## bixbyite In2O3, Si(In)-F(i) associate
PBE0 results
remark: the host may rearrange around Si_In–F_i(+1); Si_In–F_i can rearrange into a lower defect; F_i can rearrange into a lower defect
pair binding energy (positive = bound) for Si(In) (q = +1) + F(i) (q = 0) -> (Si(In)–F(i)) (q = +1): 1.05 eV

## beta-Ga2O3 (space group C2/m, no. 12), Be(Ga)-C(O) associate
HSE results
remark: Be_Ga–C_O(+5) has rearranged away from the named sites; Be_Ga–C_O(+5) may not be converged; C_O(+5) may not be converged
pair binding energy (positive = bound) for Fermi level at the host's own trapped hole's level: 4.67 eV

## monoclinic HfO2 (space group P21/c), Lu on Hf's site next to Ta on Hf's site
HSE results
pair binding energy (positive = bound) for Fermi level at the host's own trapped hole's level: -0.03 eV
pair binding energy (positive = bound) for Fermi energy at mid-gap: 0.30 eV
pair binding energy (positive = bound) for Fermi energy at the conduction band edge: -0.14 eV
pair binding energy (positive = bound) for neutral pair from neutral constituents: 4.37 eV

## sapphire (Al2O3), Y(Al)-Zn(Al) associate
r²SCAN results
pair binding energy (positive = bound) for Y(Al) (q = +1) + Zn(Al) (q = +1) -> (Y(Al)–Zn(Al)) (q = +2): -0.19 eV
pair binding energy (positive = bound) for Y(Al) (q = 0) + Zn(Al) (q = +1) -> (Y(Al)–Zn(Al)) (q = +1): 0.10 eV
pair binding energy (positive = bound) for Y(Al) (q = 0) + Zn(Al) (q = 0) -> (Y(Al)–Zn(Al)) (q = 0): 0.12 eV
pair binding energy (positive = bound) for Y(Al) (q = 0) + Zn(Al) (q = -1) -> (Y(Al)–Zn(Al)) (q = -1): 0.08 eV

## wurtzite ZnO (space group P63mc), Li on Zn's site next to N on O's site
HSE results
remark: a level of Li_Zn(0) may be missing; Li_Zn probably holds its hole too weakly here
pair binding energy (positive = bound) for neutral pair from neutral constituents: 1.07 eV

## HfZrO4 (space group Pc), Al on Hf's site next to Ta on Hf's site, an ordered alloy
r²SCAN results
remark: the host may rearrange around Al_Hf–Ta_Hf(+2); the host may rearrange around Al_Hf(+1)
pair binding energy (positive = bound) for Al(Hf) (q = +1) + Ta(Hf) (q = +1) -> (Al(Hf)–Ta(Hf)) (q = +2): 0.13 eV

## alpha-quartz SiO2 (space group P3221, no. 154), S(O)-O(i) associate
PBE0 results
pair binding energy (positive = bound) for S(O) (q = +1) + O(i) (q = 0) -> (S(O)–O(i)) (q = +1): 3.55 eV
pair binding energy (positive = bound) for S(O) (q = 0) + O(i) (q = 0) -> (S(O)–O(i)) (q = 0): 2.73 eV
pair binding energy (positive = bound) for S(O) (q = 0) + O(i) (q = -2) -> (S(O)–O(i)) (q = -2): 0.96 eV

## monoclinic ZrO2, Mg(Zr)-Y(Zr) associate
PBE0 results
remark: the host may rearrange around Mg_Zr–Y_Zr(+1); the host may rearrange around Mg_Zr(+1)
pair binding energy (positive = bound) for Mg(Zr) (q = +1) + Y(Zr) (q = 0) -> (Mg(Zr)–Y(Zr)) (q = +1): 0.89 eV

## wurtzite GaN (space group P63mc), F on N's site next to Mn on Ga's site
r²SCAN results
pair binding energy (positive = bound) for F(N) (q = +2) + Mn(Ga) (q = 0) -> (F(N)–Mn(Ga)) (q = +2): 0.55 eV
pair binding energy (positive = bound) for F(N) (q = +2) + Mn(Ga) (q = -1) -> (F(N)–Mn(Ga)) (q = +1): 1.43 eV
pair binding energy (positive = bound) for F(N) (q = 0) + Mn(Ga) (q = -1) -> (F(N)–Mn(Ga)) (q = -1): 0.71 eV

## 4H-SiC (space group P63mc, no. 186), Al(Si)-Be(Si) associate
r²SCAN results
pair binding energy (positive = bound) for Al(Si) (q = -1) + Be(Si) (q = 0) -> (Al(Si)–Be(Si)) (q = -1): 0.11 eV
pair binding energy (positive = bound) for Al(Si) (q = -1) + Be(Si) (q = -1) -> (Al(Si)–Be(Si)) (q = -2): -0.39 eV
pair binding energy (positive = bound) for Al(Si) (q = -1) + Be(Si) (q = -2) -> (Al(Si)–Be(Si)) (q = -3): -0.94 eV

## Si, As(Si)-Zn(Si) associate
HSE results
pair binding energy (positive = bound) for As(Si) (q = +1) + Zn(Si) (q = 0) -> (As(Si)–Zn(Si)) (q = +1): 0.71 eV
pair binding energy (positive = bound) for As(Si) (q = +1) + Zn(Si) (q = -1) -> (As(Si)–Zn(Si)) (q = 0): 1.02 eV
pair binding energy (positive = bound) for As(Si) (q = +1) + Zn(Si) (q = -2) -> (As(Si)–Zn(Si)) (q = -1): 1.32 eV

## alpha-quartz GeO2 (space group P3121, no. 152), V(O)-H(i) associate
HSE results
pair binding energy (positive = bound) for V(O) (q = 0) + H(i) (q = +1) -> (V(O)–H(i)) (q = +1): 0.25 eV